DFT results

## free pair of neutral calcium and thallium atoms, pair energy minus the sum of the isolated-atom energies, lowest state found
scalar-relativistic r2SCAN results
remark: not checked against measurements
E_int at R = 0.3 Å: 9236.8 eV
E_int at R = 0.35 Å: 6215.5 eV
E_int at R = 0.4 Å: 4290.7 eV
E_int at R = 0.45 Å: 3039.8 eV
E_int at R = 0.5 Å: 2216.6 eV
E_int at R = 0.6 Å: 1257.5 eV

## pair of neutral Cs atoms in vacuum, pair energy minus the sum of the isolated-atom energies, lowest state found
scalar-relativistic CCSD(T) results
remark: not checked against measurements
E_int at R = 2.6 Å: 2.977 eV
E_int at R = 2.8 Å: 1.652 eV
E_int at R = 3 Å: 0.895 eV
E_int at R = 3.25 Å: 0.362 eV
E_int at R = 3.5 Å: 0.103 eV
E_int at R = 3.75 Å: -0.097 eV